{"compound": "As₅In₄Mn", "space_group": "I-4, no. 82", "system": "(120) surface plane, slab: large", "method": "RPBE", "adsorption energy of H by RPBE [eV]": 0.51, "adsorption energy of CO by RPBE [eV]": -0.44, "adsorption energy of H less that of CO by RPBE [eV]": 0.95}
{"compound": "AgMn₂Rh", "space_group": "P4/mmm, no. 123", "system": "(001) surface plane, slab: large", "method": "RPBE", "adsorption energy of H by RPBE [eV]": -0.24, "adsorption energy of N by RPBE [eV]": -0.86, "adsorption energy of H less that of N by RPBE [eV]": 0.62}
{"compound": "CrIn₅Ti", "space_group": "Cmmm, no. 65", "system": "(130) surface plane, slab: large", "method": "RPBE", "adsorption energy of H by RPBE [eV]": -0.36}
{"compound": "RhTe₅Y₆", "space_group": "C2/m, no. 12", "system": "(10-1) surface plane, slab: large", "method": "RPBE", "adsorption energy of H by RPBE [eV]": -0.79, "adsorption energy of CH3 by RPBE [eV]": 0.37, "adsorption energy of H less that of CH3 by RPBE [eV]": -1.16}
{"compound": "Mn2Cu2Sn3", "space_group": "Pnma", "system": "(101) surface, slab: large", "method": "RPBE", "adsorption energy of H by RPBE [eV]": -0.18, "adsorption energy of S by RPBE [eV]": -0.95, "adsorption energy of H less that of S by RPBE [eV]": 0.77}
{"compound": "B₃NiSc", "space_group": "Cmcm, no. 63", "system": "(010) surface plane", "method": "RPBE", "adsorption energy of H by RPBE [eV]": -0.63, "adsorption energy of OH by RPBE [eV]": -0.43, "adsorption energy of H less that of OH by RPBE [eV]": -0.20}
{"compound": "TaNi4Pb", "space_group": "Cmcm", "system": "(010) surface", "method": "RPBE", "adsorption energy of H by RPBE [eV]": -0.08}
{"compound": "AsCaPd", "space_group": "I4₁md, no. 109", "system": "(116) surface plane", "method": "RPBE", "adsorption energy of H by RPBE [eV]": -0.06}
{"compound": "AlNiPd₄Pt₈", "space_group": "Amm2, no. 38", "system": "(117) surface plane", "method": "RPBE", "adsorption energy of H by RPBE [eV]": -0.48, "adsorption energy of OH by RPBE [eV]": 0.10, "adsorption energy of H less that of OH by RPBE [eV]": -0.58}
{"compound": "MoNbO₄", "space_group": "P2₁, no. 4", "system": "(001) surface plane, slab: large", "method": "RPBE", "adsorption energy of H by RPBE [eV]": 0.13}
{"compound": "nickeline (NiAs)", "space_group": "P63/mmc", "system": "(10-10) surface, slab: large", "method": "RPBE", "adsorption energy of H by RPBE [eV]": 0.12, "adsorption energy of CH3 by RPBE [eV]": 1.00, "adsorption energy of H less that of CH3 by RPBE [eV]": -0.88}
{"compound": "As₂BiGa₄Ge", "space_group": "Pmm2, no. 25", "system": "(010) surface plane", "method": "RPBE", "remark": "relaxed again to a volume 8% larger than its try's", "adsorption energy of H by RPBE [eV]": -0.40, "adsorption energy of OH by RPBE [eV]": -0.21, "adsorption energy of H less that of OH by RPBE [eV]": -0.19}
{"compound": "Cu₄NdP₂", "space_group": "Pnnm, no. 58", "system": "(010) surface plane", "method": "RPBE", "remark": "relaxed again to a volume 11% larger than its try's", "adsorption energy of H by RPBE [eV]": -0.29, "adsorption energy of CH3 by RPBE [eV]": 0.44, "adsorption energy of H less that of CH3 by RPBE [eV]": -0.73}
{"compound": "half-Heusler AuScSn", "space_group": "F-43m, no. 216", "system": "(100) surface plane", "method": "RPBE", "adsorption energy of H by RPBE [eV]": -0.13, "adsorption energy of S by RPBE [eV]": -1.24, "adsorption energy of H less that of S by RPBE [eV]": 1.11}
{"compound": "Ni₄YZn", "space_group": "F-43m, no. 216", "system": "(111) surface plane", "method": "RPBE", "adsorption energy of H by RPBE [eV]": -0.75, "adsorption energy of N by RPBE [eV]": -0.60, "adsorption energy of H less that of N by RPBE [eV]": -0.15}
{"compound": "Lu₁₄Te₁₈Zr", "space_group": "P1, no. 1", "method": "RPBE", "remark": "−0.70 eV and −0.45 eV on other faces", "adsorption energy of H by RPBE [eV]": -0.43}
{"compound": "Co4Ga3Ge", "space_group": "Im-3m", "system": "(110) surface", "method": "RPBE", "adsorption energy of H by RPBE [eV]": -0.24, "adsorption energy of S by RPBE [eV]": -1.08, "adsorption energy of H less that of S by RPBE [eV]": 0.84}
{"compound": "Mg₅PbPd₅Rh", "space_group": "P4/mmm, no. 123", "system": "(001) surface plane", "method": "RPBE", "adsorption energy of H by RPBE [eV]": -0.09}
{"compound": "Cu2RhSiSe4", "space_group": "I-42m", "system": "(101) surface", "method": "RPBE", "adsorption energy of H by RPBE [eV]": -0.22}
{"compound": "Rh5IrSe8", "space_group": "P2", "system": "(100) surface", "method": "RPBE", "adsorption energy of H by RPBE [eV]": -0.25, "adsorption energy of S by RPBE [eV]": -0.73, "adsorption energy of H less that of S by RPBE [eV]": 0.48}
{"compound": "Ti4Pt13Au3", "space_group": "P-3m1", "system": "(0001) surface, slab: large", "method": "RPBE", "adsorption energy of H by RPBE [eV]": -0.14, "adsorption energy of OH by RPBE [eV]": 1.20, "adsorption energy of H less that of OH by RPBE [eV]": -1.34}
{"compound": "S₆Ta₃Zn", "space_group": "P6₃22, no. 182", "system": "(0001) surface plane, slab: large", "method": "RPBE", "adsorption energy of H by RPBE [eV]": -0.68, "adsorption energy of OH by RPBE [eV]": -0.62, "adsorption energy of H less that of OH by RPBE [eV]": -0.05}
{"compound": "NbMn6FeAs2", "space_group": "P4mm", "system": "(001) surface, slab: large", "method": "RPBE", "adsorption energy of H by RPBE [eV]": -0.02, "adsorption energy of S by RPBE [eV]": -1.25, "adsorption energy of H less that of S by RPBE [eV]": 1.23}
{"compound": "AsPd₃", "space_group": "I-4, no. 82", "system": "(110) surface plane", "method": "RPBE", "adsorption energy of H by RPBE [eV]": -0.14}